{"compound": "monoclinic Cu3In2O6Y", "space_group": "C2/m, No. 12", "method": "SOGGA", "remark": "doubtful: it includes the strain energy of another functional's geometry", "mixing energy relative to YCuO2 and InCuO2 in the R-3m structure [meV per atom]": 22.62}